Simulation summary

The reaction Mo(cht)(CO)3 → Mo(cht)(CO)2* + CO* (Mo(cht)(CO)3 = tricarbonyl(cycloheptatriene)molybdenum) on bare (001) face of TiSi₂ in the C54 structure (Strukturbericht notation) (lateral cell area: 1.57 nm²) was studied in RPBE//r2SCAN+rVV10 (remark: r2SCAN+rVV10 missed its lab check on barriers; a structure isn't fully relaxed; its electronic state is in doubt; other bonds change too; the slab has a lower form), where its transition-state level, with the zero of energy at the separated reactants equals -0.39 eV.
The reaction Ta(NtBu)(NMe2)3 → Ta(NtBu)(NMe2)2* + NMe2* (Ta(NtBu)(NMe2)3 = (tert-butylimido)tris(dimethylamido)tantalum) at a full inhibitor layer of butanethiol (bound by BuSH → C4H9* + S* + ½ H2; 2.7 per nm²) on clean W(110) surface (lateral cell area: 1.48 nm²) was studied in rev-vdW-DF2//r2SCAN+rVV10 (remark: not checked against measurements; the inhibitors move aside, over an unknown barrier), where its transition-state level, with the zero of energy at the separated reactants equals 0.37 eV, its activation barrier from the adsorbed state equals 1.19 eV, its TS energy on the inhibited surface relative to that on the uninhibited surface, each at its best site equals 4.09 eV and its reaction energy to the adsorbed products, relative to the separated reactants equals -0.32 eV.
Within r2SCAN+rVV10, the reaction [C5H7O2]* + MoO2Cl2 → Cl* + [C5H7O2]MoO2Cl* at a full inhibitor layer of acetylacetone (enol) (bound by Hacac + OH* → C5H7O2* + H2O; 3.6 per nm²) on OH-terminated amorphous Al₂O₃ (7.2 OH nm⁻²) (lateral cell area: 1.11 nm²) (remark: not checked against measurements; from a constrained structure, not a true saddle; one patch of a glass that a learned potential made; the slab has a lower form) is found to have a transition-state level, with the zero of energy at the separated reactants of 0.78 eV and an activation barrier from the adsorbed state of 1.20 eV.
The reaction Hf(NMe2)4 → Hf(NMe2)3* + NMe2* (Hf(NMe2)4 = tetrakis(dimethylamido)hafnium) at a full inhibitor layer of butanethiol (bound by BuSH → C4H9S* + ½ H2; 5.7 per nm²), less one molecule per cell, on clean Ru(0001) surface (lateral cell area: 1.57 nm²) was studied in r2SCAN+rVV10 (remark: not checked against measurements; from a constrained structure, not a true saddle), where its transition-state level, with the zero of energy at the separated reactants equals 4.49 eV, its activation barrier from the adsorbed state equals 5.15 eV and its TS energy on the inhibited surface relative to that on the uninhibited surface, each at its best site equals 7.69 eV.
The reaction CoCp2 → C10H9Co* + H* (by C-H scission; CoCp2 = bis(cyclopentadienyl)cobalt) at a full inhibitor layer of (dimethylamino)trimethylsilane (bound by SiMe3(NMe2) → SiC5H14N* + ½ H2; 2.0 per nm²), less one molecule per cell, on bare Co(0001) (1.47 nm² cell) was studied in optB88-vdW//r2SCAN+rVV10 (remark: not checked against measurements; its electronic state is in doubt), where its transition-state level, with the zero of energy at the separated reactants equals -0.94 eV, its activation barrier from the adsorbed state equals 0.42 eV, its TS energy on the inhibited surface relative to that on the uninhibited surface, each at its best site equals 0.08 eV and its reaction energy to the adsorbed products, relative to the separated reactants equals -1.68 eV.
Within ωB97M-V//r2SCAN+rVV10, the reaction O-[C4H12NSi]* + RuCp2 → O-Ru(C5H5)* + [C4H12NSi]C5H5 (RuCp2 = bis(cyclopentadienyl)ruthenium) at a full inhibitor layer of bis(dimethylamino)dimethylsilane (bound by SiMe2(NMe2)2 + H* → SiC4H12N* + C2H7N; 2.1 per nm²) on OH-terminated amorphous SiO₂ (4.1 OH nm⁻²) (lateral cell area: 1.45 nm²) (remark: not checked against measurements; a higher saddle may lie on the way; from a constrained structure, not a true saddle; one patch of a glass that a learned potential made; the slab has a lower form) is found to have a transition-state level, with the zero of energy at the separated reactants of 3.46 eV and an activation barrier from the adsorbed state of 4.28 eV.
The reaction Si-C + NH3 → Si-NH2 + H-C of one molecule with one Si-C bond in hydrogenated amorphous silicon carbon nitride (SiCN:H) with 39 at.% H (model composition Si₃₆N₂₂C₂₈H₅₄) (site selected as typical, Si–C distance 1.9 Å, first shell of 1 N and 3 C for the attacked Si, 1 H and 3 Si for the leaving C, Si–C–neighbor angles 104°, 110°, 121°) was studied in r2SCAN+rVV10 (remark: barely checked against measurements; the glass is a bond-switching model; probably about 0.2 eV too low, to judge by coupled cluster on molecules), where its barrier height ΔE‡ relative to the infinitely separated molecule and glass equals 2.69 eV and its ΔE‡ relative to the molecule's lowest minimum beside the bond equals 2.57 eV.
The reaction Si-O + H2O → Si-OH + H-O of one molecule with one Si-O bond in p-OSG (SiCOH) with 2 CH3 per 3 Si (cell composition Si₂₇C₁₈O₄₅H₅₄) (attack on the Si of an SiO4 unit at one 1.61 Å bond chosen for a low saddle point, leaving O shared by 2 Si with a bridging angle of 133°) was studied in r2SCAN on r2SCAN+rVV10 geometries (remark: barely checked against measurements; the glass is a bond-switching model; probably about 0.2 eV too low, to judge by coupled cluster on molecules), where its barrier height ΔE‡ relative to the infinitely separated molecule and glass equals 1.11 eV and its ΔE‡ relative to the molecule's lowest minimum beside the bond equals 1.41 eV.
Within ωB97M-V//r2SCAN+rVV10, the reaction [C2H2N3]* + Ru(EtCp)2 → EtCp* + [C2H2N3]Ru(EtCp) (Ru(EtCp)2 = bis(ethylcyclopentadienyl)ruthenium) at a full inhibitor layer of 1,2,4-triazole (bound by triazole + NH2* → C2H2N3* + NH3; 3.4 per nm²), less one molecule per cell, on NH₂/NH-terminated amorphous Si₃N₄ (4.3 NH₂/nm², 4.3 NH/nm²) (lateral cell area: 1.16 nm²) (remark: not checked against measurements; from a constrained structure, not a true saddle; its edge-sharing tetrahedra may be unusually reactive; one patch of a glass that a learned potential made; the slab has a lower form) is found to have a transition-state level, with the zero of energy at the separated reactants of 4.71 eV and an activation barrier from the adsorbed state of 6.03 eV.
Within PBE0-D3(BJ) on r2SCAN+rVV10 geometries, the reaction Si-CH3 + H2O → Si-OH + CH4 of one molecule with one Si-CH3 bond in OSG (SiCOH) with one methyl group per three Si atoms (modeled as Si₃₀C₁₀O₅₅H₃₀) (site selected as typical, Si–C distance 1.83 Å, first shell of 3 O and 1 C for the attacked Si, 3 H and 1 Si for the leaving C, Si–C–neighbor angles 110°, 111°, 111°) (remark: barely checked against measurements; the glass is a bond-switching model; probably about 0.2 eV too low, to judge by coupled cluster on molecules) is found to have a barrier height ΔE‡ relative to the infinitely separated molecule and glass of 1.81 eV and a ΔE‡ relative to the molecule's lowest minimum beside the bond of 2.25 eV.
Within optB88-vdW//r2SCAN+rVV10, the reaction O-[C6H11]* + Hf(NMe2)4 → O-Hf(NMe2)3* + [C6H11]NMe2 (Hf(NMe2)4 = tetrakis(dimethylamido)hafnium) at a full inhibitor layer of 3-hexyne (bound by hexyne + H* → C6H11*; 2.5 per nm²), less one molecule per cell, on OH-terminated amorphous HfO₂ (6.7 OH nm⁻²) (lateral cell area: 1.19 nm²) (remark: not checked against measurements; an unconfirmed saddle; one patch of a glass that a learned potential made) is found to have a transition-state level, with the zero of energy at the separated reactants of -0.08 eV and an activation barrier from the adsorbed state of 1.23 eV.
The reaction Si-N + HF → Si-F + H-N of one molecule with one Si-N bond in hydrogenated amorphous silicon nitride (SiN:H) with 20% H (modelled as Si44N62H26) (at one 1.76 Å bond picked as typical, with the attacked Si bonded to 4 N, and the leaving N to 1 H and 2 Si at angles of 103° and 121° to the bond) was studied in rev-vdW-DF2 on r2SCAN+rVV10 geometries (remark: barely checked against measurements; the glass is a bond-switching model; probably about 0.2 eV too low, to judge by coupled cluster on molecules; the attacked bond doesn't fully break), where its barrier height ΔE‡ relative to the infinitely separated molecule and glass equals 0.76 eV and its ΔE‡ relative to the molecule's lowest minimum beside the bond equals 0.78 eV.
Within optB88-vdW//r2SCAN+rVV10, the reaction [C2H5O]* + Ru(tmm)(CO)3 → [C2H5O]Ru(tmm)(CO)2* + CO (Ru(tmm)(CO)3 = tricarbonyl(trimethylenemethane)ruthenium) at a full inhibitor layer of ethanol (bound by EtOH → C2H5O* + ½ H2; 6.7 per nm²) on pristine (100) surface of TiN (lateral cell area: 1.78 nm²) (remark: not checked against measurements; from a constrained structure, not a true saddle) is found to have a transition-state level, with the zero of energy at the separated reactants of 5.01 eV.
The reaction [C2H3O2]* + Ru(dmbd)(CO)3 → [C2H3O2]Ru(dmbd)(CO)2* + CO (Ru(dmbd)(CO)3 = tricarbonyl(2,3-dimethylbutadiene)ruthenium) at a full inhibitor layer of acetic acid (bound by AcOH → C2H3O2* + ½ H2; 6.7 per nm²), less one molecule per cell, on clean Cu(111) surface (lateral cell area: 1.48 nm²) was studied in r2SCAN+rVV10 (remark: not checked against measurements; an unconfirmed saddle), where its transition-state level, with the zero of energy at the separated reactants equals 1.44 eV and its activation barrier from the adsorbed state equals 2.07 eV.
The reaction Si-O + NH3 → Si-NH2 + H-O of one molecule with one Si-O bond in amorphous SiOCN with 11% H (modelled as Si40O40N18C10H14) (at one 1.64 Å bond picked as typical, with the attacked Si bonded to 4 O, and the leaving O to 2 Si at an angle of 114° to the bond) was studied in rev-vdW-DF2 on r2SCAN+rVV10 geometries (remark: barely checked against measurements; the glass is a bond-switching model; probably about 0.2 eV too low, to judge by coupled cluster on molecules; the search may have missed a lower form), where its barrier height ΔE‡ relative to the infinitely separated molecule and glass equals 1.80 eV and its ΔE‡ relative to the molecule's lowest minimum beside the bond equals 2.08 eV.
Within r2SCAN+rVV10, the reaction O-[C6H11]* + HfCl4 → O-HfCl3* + [C6H11]Cl at a full inhibitor layer of 3-hexyne (bound by hexyne + H* → C6H11*; 2.7 per nm²), less one molecule per cell, on OH-terminated amorphous TiO₂ (4.1 OH nm⁻²) (lateral cell area: 1.46 nm²) (remark: not checked against measurements; from a constrained structure, not a true saddle; one patch of a glass that a learned potential made) is found to have a transition-state level, with the zero of energy at the separated reactants of -0.12 eV and an activation barrier from the adsorbed state of 2.12 eV.
The reaction Si-H + HF → Si-F + H2 of one molecule with one Si-H bond in hydrogenated amorphous silicon carbide (SiC:H) with 42% H (modelled as Si40C44H60) (at one 1.49 Å bond picked for a low transition state, with the attacked Si bonded to H at 1.49, C at 1.85, C at 1.93 and C at 1.97 Å, and the leaving H to 1 Si) was studied in r2SCAN on r2SCAN+rVV10 geometries (remark: barely checked against measurements; the glass is a bond-switching model; probably about 0.2 eV too low, to judge by coupled cluster on molecules), where its barrier height ΔE‡ relative to the infinitely separated molecule and glass equals 0.99 eV and its ΔE‡ relative to the molecule's lowest minimum beside the bond equals 1.20 eV.
Within optB88-vdW//r2SCAN+rVV10, the reaction O-[C3H9Si]* + HfCl4 → O-HfCl3* + [C3H9Si]Cl at a full inhibitor layer of (dimethylamino)trimethylsilane (bound by SiMe3(NMe2) + H* → SiC3H9* + C2H7N; 2.5 per nm²), less one molecule per cell, on a-Si₂N₂O with NH₂, OH and NH surface densities of 1.7, 3.4 and 3.4 nm⁻² (lateral cell area: 1.18 nm²) (remark: not checked against measurements; its edge-sharing tetrahedra may be unusually reactive; one patch of a glass that a learned potential made; the slab has a lower form) is found to have a transition-state level, with the zero of energy at the separated reactants of 0.52 eV, an activation barrier from the adsorbed state of 1.62 eV, a reaction energy to the adsorbed products, relative to the separated reactants of -0.80 eV and a net reaction energy with reactants and products at infinite separation of -0.21 eV.
Within r2SCAN on r2SCAN+rVV10 geometries, the reaction Si-F + H2 → Si-H + HF of one molecule with one Si-F bond in fluorosilicate glass (SiOF) with 7% F (modelled as Si36F8O68) (at one 1.59 Å bond picked for a low transition state, with the attacked Si bonded to F at 1.59, O at 1.61, O at 1.61 and O at 1.61 Å, and the leaving F to 1 Si) (remark: barely checked against measurements; the glass is a bond-switching model; probably about 0.2 eV too low, to judge by coupled cluster on molecules) is found to have a barrier height ΔE‡ relative to the infinitely separated molecule and glass of 2.58 eV and a ΔE‡ relative to the molecule's lowest minimum beside the bond of 2.60 eV.
Within r2SCAN+rVV10, the reaction Ru(tmm)(CO)3 → C7H5O3Ru* + H* (by C-H scission; Ru(tmm)(CO)3 = tricarbonyl(trimethylenemethane)ruthenium) at a full inhibitor layer of butylphosphonic acid (bound by BuPO3H2 → PC4H10O3* + ½ H2; 5.9 per nm²), less one molecule per cell, on bare Mo(110) (1.54 nm² cell) (remark: not checked against measurements; from a constrained structure, not a true saddle; the inhibitors move aside, over an unknown barrier; the reference layer relaxed to a lower form) is found to have a transition-state level, with the zero of energy at the separated reactants of 5.30 eV, an activation barrier from the adsorbed state of 5.70 eV and a TS energy on the inhibited surface relative to that on the uninhibited surface, each at its best site of 10.49 eV.
Within r2SCAN+rVV10, the reaction [C6H6N]* + Ru(tmm)(CO)3 → [C6H6N]Ru(tmm)(CO)2* + CO (Ru(tmm)(CO)3 = tricarbonyl(trimethylenemethane)ruthenium) at a full inhibitor layer of aniline (bound by aniline + OH* → C6H6N* + H2O; 3.8 per nm²), less one molecule per cell, on disordered RuO₂ layer on Ru(0001), with 3.8 OH per nm² (a model of ruthenium's native oxide) (lateral cell area: 1.57 nm²) (remark: not checked against measurements; a spectator ligand has slipped on or left its metal; from a constrained structure, not a true saddle; one patch of a glass that a learned potential made; the true top may be higher) is found to have a transition-state level, with the zero of energy at the separated reactants of 1.90 eV and an activation barrier from the adsorbed state of 2.82 eV.
Within PBE0-D3(BJ) on r2SCAN+rVV10 geometries, the reaction Si-O + H2 → Si-H + H-O of one molecule with one Si-O bond in SiO₂ glass with six Si atoms per OH group (represented by Si₃₆O₇₅H₆) (one bond chosen as representative, 1.62 Å long, coordination 4 O at the attacked Si and 2 Si at the leaving O, angle at that O 131°) (remark: barely checked against measurements; the glass is a bond-switching model; probably about 0.2 eV too low, to judge by coupled cluster on molecules) is found to have a barrier height ΔE‡ relative to the infinitely separated molecule and glass of 2.58 eV and a ΔE‡ relative to the molecule's lowest minimum beside the bond of 2.18 eV.
The reaction Sr-O + H2O → Sr-OH + H-O of one molecule with one Sr-O bond in vitreous SrTiO₃ (for cleavage of one typical Sr–O bond of length 2.65 Å, Sr center bound to 7 O, departing O bound to 1 Ti and 3 Sr, angles at O of 101°, 116° and 125° to the bond) was studied in rev-vdW-DF2 on r2SCAN+rVV10 geometries (remark: barely checked against measurements; a learned potential made the glass; other bonds change too; probably about 0.2 eV too low, to judge by coupled cluster on molecules; the search is unsure in glasses with a metal; a higher saddle may lie on the way), where its barrier height ΔE‡ relative to the infinitely separated molecule and glass equals 0.30 eV.
Within rev-vdW-DF2//r2SCAN+rVV10, the reaction O-H* + Hf(OtBu)4 → O-Hf(OtBu)3* + tBuOH (Hf(OtBu)4 = tetrakis(tert-butoxo)hafnium) on hydroxylated m-ZrO₂(1̄11) surface (4.5 bridging OH/nm²) (lateral cell area: 1.33 nm²) (remark: r2SCAN+rVV10 missed its lab check on barriers) is found to have a transition-state level, with the zero of energy at the separated reactants of -1.60 eV.
The reaction Si-H + H2 → Si-H + H2 of one molecule with one Si-H bond in hydrogenated amorphous silicon, with 10% H (modelled as H12Si108) (at one 1.49 Å bond picked as typical, with the attacked Si bonded to 1 H and 3 Si, and the leaving H to 1 Si) was studied in r2SCAN on r2SCAN+rVV10 geometries (remark: barely checked against measurements; a learned potential made the glass; other bonds change too; some cells of the glass have a lower form; probably about 0.2 eV too low, to judge by coupled cluster on molecules), where its barrier height ΔE‡ relative to the infinitely separated molecule and glass equals 2.61 eV.
Within rev-vdW-DF2 on r2SCAN+rVV10 geometries, the reaction Si-CH3 + HCl → Si-Cl + CH4 of one molecule with one Si-CH3 bond in Si₂₂C₂₂O₃₃H₆₆ model of organosilicate glass (SiCOH) with a methyl-to-silicon ratio of 1 (site selected as typical, Si–C distance 1.84 Å, first shell of 3 O and 1 C for the attacked Si, 3 H and 1 Si for the leaving C, Si–C–neighbor angles 109°, 112°, 112°) (remark: barely checked against measurements; the glass is a bond-switching model; probably about 0.2 eV too low, to judge by coupled cluster on molecules) is found to have a barrier height ΔE‡ relative to the infinitely separated molecule and glass of 1.63 eV and a ΔE‡ relative to the molecule's lowest minimum beside the bond of 2.12 eV.
The reaction B-O + H2O → B-OH + H-O of one molecule with one B-O bond in BPSG (Si₂₈B₆P₄O₇₅ model, Si:B:P = 14:3:2) (attack on the B of one BO3 unit, at a 1.36 Å bond selected for a low-lying product, leaving O shared by 1 B and 1 Si at an angle of 149°) was studied in r2SCAN+rVV10 (remark: barely checked against measurements; the glass is a bond-switching model; probably about 0.2 eV too low, to judge by coupled cluster on molecules), where its barrier height ΔE‡ relative to the infinitely separated molecule and glass equals 0.62 eV and its ΔE‡ relative to the molecule's lowest minimum beside the bond equals 1.23 eV.